At the rev-vdW-DF2 level, OBO adsorbed on the Ru (10-15) facet shows a Bader charge on the adsorbate (net) of -0.91 e, a work function change upon adsorption at one adsorbate per 1.35 nm² of 0.23 eV and a highest-frequency harmonic mode of the adsorbate of 1313 cm⁻¹.

At the rev-vdW-DF2 level, CCCCC adsorbed on the Rh (211) facet shows a Bader charge on the adsorbate (net) of -1.15 e, a work function change upon adsorption at one adsorbate per 1.07 nm² of 0.11 eV and a highest-frequency harmonic mode of the adsorbate of 1140 cm⁻¹.

According to r2SCAN+rVV10, InCl3 on H-terminated Si0.5Ge0.5(100)-(2×1), with one H per dimer atom (undissociated, 0.82 molecules/nm²) (remark: one random arrangement of the alloy; at best metastable, as a reacted form is lower in r2SCAN+rVV10) has a Bader charge on the adsorbate (net, positive for electron loss) of -0.17 e and an adsorption-induced vacuum level shift of 0.74 eV.

According to rev-vdW-DF2, Mo(CO)2(NO) adsorbed on Mo(111) has a Bader charge on the adsorbate (net) of -2.64 e, a work function change upon adsorption at one adsorbate per 1.2 nm² of 0.44 eV and a highest-frequency harmonic mode of the adsorbate of 1338 cm⁻¹.

At the r2SCAN+rVV10 level, HNMe2 adsorbed on Ge(100)-(2×1), with one H on each dimer atom (undissociated, 0.78 molecules/nm²) shows a Bader charge on the adsorbate (net, positive for electron loss) of 0.00 e and an adsorption-induced vacuum level shift of -0.28 eV.

According to r2SCAN+rVV10, NH adsorbed on bare TiN(100) (coverage 0.86 per nm², intact) (remark: the program warned about an electronic state; a bond of the surface opens) has a Bader charge on the adsorbate (net, positive for electron loss) of -0.89 e, a work function change upon adsorption of 0.42 eV and an absolute value of the Hirshfeld magnetic moment on the adsorbate of 0.00 μB.

At the r2SCAN+rVV10 level, HCOOH adsorbed on the clean m-WO3(001) surface (undissociated, 0.92 molecules/nm²) shows a Bader charge on the adsorbate (net, positive for electron loss) of 0.05 e and an adsorption-induced vacuum level shift of -0.56 eV.

At the rev-vdW-DF2 level, adsorbed SiH2N(CH3)2 on the Si-terminated (011) surface of MnP-type RhSi (axis convention b < a < c) shows a Bader charge on the adsorbate (net) of 0.10 e, a work function change upon adsorption at one adsorbate per 1.58 nm² of -0.71 eV and a highest-frequency harmonic mode of the adsorbate of 3010 cm⁻¹.

At the rev-vdW-DF2 level, CCHCH2CHCCHCH2CO adsorbed on the Ir (111) facet shows a Bader charge on the adsorbate (net) of -0.83 e, a work function change upon adsorption at one adsorbate per 1.03 nm² of -1.22 eV and a highest-frequency harmonic mode of the adsorbate of 3023 cm⁻¹.

According to r2SCAN+rVV10, adsorbed CH2 on amorphous Al2O3 at an OH coverage of 7.2 groups per nm² (undissociated, 0.90 molecules/nm²) (remark: one small patch, and a learned potential made the glass; the surface is metastable, as it has a lower form; at best metastable, as a reacted form is lower in r2SCAN+rVV10; a bond of the surface opens) has a Bader charge on the adsorbate (net, positive for electron loss) of -0.22 e, an adsorption-induced vacuum level shift of -0.64 eV and an absolute value of the Hirshfeld magnetic moment on the adsorbate of 0.00 μB.

According to rev-vdW-DF2, Ru(tmm)(CO)2 adsorbed on Ru/Si-terminated CsCl-type RuSi(110) (tmm: trimethylenemethane) has a Bader charge on the adsorbate (net) of -0.82 e, a work function change upon adsorption at one adsorbate per 0.97 nm² of -0.10 eV and a highest-frequency harmonic mode of the adsorbate of 3097 cm⁻¹.

At the rev-vdW-DF2 level, TaI adsorbed on Si-terminated TaSi2(10-12) shows a Bader charge on the adsorbate (net) of 0.52 e, a work function change upon adsorption at one adsorbate per 1.53 nm² of 0.04 eV and a highest-frequency harmonic mode of the adsorbate of 213 cm⁻¹.

At the r2SCAN+rVV10 level, pyridine adsorbed on amorphous SiO2 with 2.1 OSiMe3 and 2.1 OH per nm² (undissociated, 0.69 molecules/nm²) (remark: distant slab atoms move, so it may depend on the cell's size; one small patch, and a learned potential made the glass; the surface is metastable, as it has a lower form) shows a Bader charge on the adsorbate (net, positive for electron loss) of 0.07 e and an adsorption-induced vacuum level shift of -0.43 eV.

At the rev-vdW-DF2 level, Ta(NH3)Br adsorbed on N-terminated ε-TaN(10-11) shows a Bader charge on the adsorbate (net) of 0.84 e, a work function change upon adsorption at one adsorbate per 1.12 nm² of -0.60 eV and a highest-frequency harmonic mode of the adsorbate of 3428 cm⁻¹.

According to rev-vdW-DF2, AlCl2 adsorbed on the Co (0001) facet (remark: some starts fell apart, so it may be short-lived) has a Bader charge on the adsorbate (net) of 0.41 e, a work function change upon adsorption at one adsorbate per 0.85 nm² of 0.45 eV and a highest-frequency harmonic mode of the adsorbate of 531 cm⁻¹.

At the r2SCAN+rVV10 level, iPrOH adsorbed on bare Ta(110) (undissociated, 0.81 molecules/nm²) (remark: at best metastable, as a reacted form is lower in r2SCAN+rVV10) shows a Bader charge on the adsorbate (net, positive for electron loss) of -0.09 e and a work function change upon adsorption of -1.01 eV.

At the rev-vdW-DF2 level, Al(N(CH3)2)2 adsorbed on Al-terminated γ-TiAl(110) shows a Bader charge on the adsorbate (net) of -0.80 e, a work function change upon adsorption at one adsorbate per 1.37 nm² of -0.84 eV and a highest-frequency harmonic mode of the adsorbate of 2986 cm⁻¹.

At the r2SCAN+rVV10 level, PhSH adsorbed on β-Si3N4(0001) with 6.0 NH2 and 6.0 NH per nm² (undissociated, 0.67 molecules/nm²) shows a Bader charge on the adsorbate (net, positive for electron loss) of -0.02 e and an adsorption-induced vacuum level shift of 0.29 eV.

At the rev-vdW-DF2 level, CCN adsorbed on the Co/Si termination of CoSi(100) shows a Bader charge on the adsorbate (net) of -1.76 e, a work function change upon adsorption at one adsorbate per 1.17 nm² of 0.33 eV and a highest-frequency harmonic mode of the adsorbate of 1988 cm⁻¹.

At the rev-vdW-DF2 level, CH3NC(CH3)(O)NCH3 adsorbed on the Ni (111) facet shows a Bader charge on the adsorbate (net) of -1.02 e, a work function change upon adsorption at one adsorbate per 0.85 nm² of -1.20 eV and a highest-frequency harmonic mode of the adsorbate of 3051 cm⁻¹.

At the r2SCAN+rVV10 level, SiCl2 on hydroxylated anatase TiO2(001) with 4.7 terminal OH per nm² (undissociated, 0.78 molecules/nm²) (remark: the gap nearly closes, so it's sensitive to the cell and method; the real surface's reconstruction is left out; a bond of the surface opens) shows a Bader charge on the adsorbate (net, positive for electron loss) of 1.64 e and an adsorption-induced vacuum level shift of -0.75 eV.

At the rev-vdW-DF2 level, PF adsorbed on the Al/Ir termination of IrAl(110) (remark: an adsorbate has partly split) shows a Bader charge on the adsorbate (net) of -0.57 e, a work function change upon adsorption at one adsorbate per 1.02 nm² of 0.17 eV and a highest-frequency harmonic mode of the adsorbate of 445 cm⁻¹.

At the rev-vdW-DF2 level, SiHBr adsorbed on Si-terminated Mo3Si(110) (remark: some starts fell apart, so it may be short-lived) shows a Bader charge on the adsorbate (net) of -0.25 e, a work function change upon adsorption at one adsorbate per 1.35 nm² of 0.11 eV and a highest-frequency harmonic mode of the adsorbate of 1512 cm⁻¹.

At the r2SCAN+rVV10 level, HCl adsorbed on a bare GaP(110) slab (undissociated, 0.80 molecules/nm²) (remark: at best metastable, as a reacted form is lower in r2SCAN+rVV10) shows a Bader charge on the adsorbate (net, positive for electron loss) of 0.03 e and an adsorption-induced vacuum level shift of -0.37 eV.